First-principles data

Task: estimate the LAK on r²SCAN geometries result for an O atom (bonded to 3 In and 1 Ga; 3.86 Å from the defect) at an O vacancy (charge 0; the missing O was bonded to 2 In, 1 Ga and 1 Zn; nearest metals Zn at 1.5 Å, In at 1.9 Å, Ga at 2.1 Å, In at 3.0 Å and Ga at 3.6 Å) in a-InGaZnO$_{4}$ (cooling rate 3 K/ps) (remark: such values missed their lab check; a learned potential made the glass; includes a lasting rearrangement of the glass).
Answer: ¹⁷O QCC (C_Q) -2.30 MHz

Task: estimate the HSE06 on r²SCAN geometries result for an O atom (bonded to 3 In; 3.84 Å from the defect) at interstitial H (charge -1; as H on metal; nearest metals In at 2.0 Å, In at 2.0 Å, Zn at 2.4 Å, Zn at 2.8 Å and In at 3.6 Å) in amorphous indium gallium zinc oxide with an atomic ratio of In:Ga:Zn = 5:1:3 (remark: such values missed their lab check; a learned potential made the glass; usually not the lowest form at this charge).
Answer: ¹⁷O QCC (C_Q) 6.36 MHz

Task: estimate the LAK on r²SCAN geometries result for an O atom (bonded to 3 In; to 4 In without the defect; 3.48 Å from the defect) at interstitial H (charge +1; as a hydroxyl; nearest metals Zn at 2.4 Å, Zn at 2.4 Å, In at 2.7 Å, In at 2.8 Å and In at 2.8 Å) in amorphous In-Ga-Zn oxide (In:Ga:Zn = 2:1:3) (remark: such values missed their lab check; a learned potential made the glass).
Answer: ¹⁷O QCC (C_Q) 3.61 MHz

Q: What does HSE06 on r²SCAN geometries give for an O atom (bonded to 1 In and 2 Ga; 3.22 Å from the defect) at an O vacancy holding one H (charge -1; as H on metal; the missing O was bonded to 2 In and 1 Ga; nearest metals In at 1.8 Å, In at 2.1 Å, Ga at 2.1 Å, In at 3.7 Å and Ga at 3.7 Å) in amorphous InGaO_x (In/Ga = 1/1) (remark: such values missed their lab check; a learned potential made the glass; metals trap two of the electrons, and in HSE06 such forms are almost never as stable as charge +1)?
A: The ¹⁷O QCC (C_Q) is 5.23 MHz.

Q: What does r2SCAN give for an O atom (bonded to 3 In; 3.46 Å from the defect) at interstitial H (charge +1; as a hydroxyl; nearest metals Ga at 2.4 Å, In at 2.6 Å, In at 2.9 Å, Zn at 3.0 Å and Ga at 3.1 Å) in amorphous indium gallium zinc oxide with an atomic ratio of In:Ga:Zn = 2:3:1 (remark: such values missed their lab check; a learned potential made the glass; includes a lasting rearrangement of the glass; the sign means little, as η is near 1)?
A: The ¹⁷O QCC (C_Q) is 3.86 MHz and the EFG asymmetry parameter η is 0.95.

Q: What does r²SCAN with semicore states give for an O atom (bonded to 3 In at 2.06 to 2.14 Å) in amorphous In-Ga oxide (In:Ga = 3:1) (defect-free, quenched sample 3) (remark: such values missed their lab check; a learned potential made the glass)?
A: The ¹⁷O QCC (C_Q) is 3.72 MHz.

Q: What does LAK on r²SCAN geometries give for an O atom (bonded to 3 In and 1 Zn; 3.07 Å from the defect) at interstitial H (charge -1; as a hydroxyl; nearest metals In at 2.6 Å, Ga at 2.7 Å, In at 2.7 Å, In at 3.1 Å and Zn at 3.2 Å) in amorphous indium gallium zinc oxide with an atomic ratio of In:Ga:Zn = 10:1:1 (remark: such values missed their lab check; a learned potential made the glass; metals trap two of the electrons, and in HSE06 such forms are almost never as stable as charge +1; includes a lasting rearrangement of the glass)?
A: The ¹⁷O QCC (C_Q) is -1.47 MHz.

Task: estimate the r2SCAN result for an O atom (bonded to 3 In and 1 Zn; 2.67 Å from the defect) at an O vacancy holding two H (charge +2; as one H on metal and a hydroxyl; the missing O was bonded to 3 In and 1 Zn; nearest metals Zn at 1.9 Å, In at 2.2 Å, In at 2.2 Å, In at 2.7 Å and Zn at 3.3 Å) in amorphous In-Zn oxide (In:Zn = 1:1) (remark: such values missed their lab check; a learned potential made the glass; the structure isn't a minimum in HSE06; the sign means little, as η is near 1).
Answer: ¹⁷O QCC (C_Q) 2.67 MHz and EFG asymmetry parameter η 0.91

Task: estimate the LAK on r²SCAN geometries result for an O atom (bonded to 2 Ga and 1 Zn; 3.82 Å from the defect) at interstitial H (charge +1; as a hydroxyl; nearest metals Zn at 2.5 Å, In at 2.6 Å, Ga at 2.7 Å, In at 2.8 Å and Zn at 2.9 Å) in amorphous indium gallium zinc oxide with an atomic ratio of In:Ga:Zn = 1:1:4 (remark: such values missed their lab check; a learned potential made the glass).
Answer: ¹⁷O QCC (C_Q) -4.43 MHz

Task: estimate the r2SCAN result for an O atom (bonded to 2 In and 2 Zn; 3.07 Å from the defect) at an O vacancy (charge 0; the missing O was bonded to 2 In and 2 Zn; nearest metals Zn at 1.8 Å, In at 1.9 Å, Zn at 2.2 Å, In at 2.5 Å and In at 2.9 Å) in amorphous In-Ga-Zn oxide (In:Ga:Zn = 2:1:2) (remark: such values missed their lab check; a learned potential made the glass; it may ionize in a larger cell).
Answer: ¹⁷O QCC (C_Q) 3.09 MHz and EFG asymmetry parameter η 0.59

Q: What does HSE06 on r²SCAN geometries give for an O atom (bonded to 2 In and 1 Ga; 3.26 Å from the defect) at interstitial H (charge +1; as a hydroxyl; nearest metals In at 2.3 Å, Ga at 2.6 Å, In at 2.6 Å, In at 2.7 Å and Ga at 2.9 Å) in amorphous In-Ga-Zn oxide (In:Ga:Zn = 2:2:1) (remark: such values missed their lab check; a learned potential made the glass)?
A: The ¹⁷O QCC (C_Q) is 5.84 MHz.

Q: What does LAK on r²SCAN geometries give for an O atom (bonded to 4 In; 3.77 Å from the defect) at interstitial H (charge +1; as a hydroxyl; nearest metals In at 2.4 Å, In at 2.6 Å, In at 2.7 Å, Zn at 2.7 Å and In at 3.1 Å) in amorphous indium gallium zinc oxide with an atomic ratio of In:Ga:Zn = 4:1:1 (remark: such values missed their lab check; a learned potential made the glass)?
A: The ¹⁷O QCC (C_Q) is 3.42 MHz.